DFT results

SnOS [P2_13], (001) face, 8.6 Å film by PBEsol -> mean distance to the nearest neighbour 2.140 Å, distance between the film's outermost nuclei 8.703 Å, shortest distance between two atoms 1.953 Å
ordered MgSn0.5Si0.25Ge0.25N2 [P1] by SevenNet-0 (machine-learned potential) -> shear modulus (Hill average) 69.33 GPa, Young's modulus (Hill average) 178.0 GPa, highest zone-centre vibration of the computed cell 780.4 cm⁻¹, energy of mixing from Mg2SnGeN4 and Mg2SnSiN4 in the Pc structure 2.130 meV/atom, Poisson's ratio (Hill average) 0.284, longitudinal speed of sound in a polycrystal 7.213 km/s
CoWP [Pnma], (010) surface, 3.8 Å film by MACE-MPA-0 (machine-learned potential) -> surface energy 2.23 J/m2
Te [Pm-3m], (001) surface, 9.6 Å film by LDA -> density of states within about 0.2 eV of the Fermi level 0.703 states/eV per atom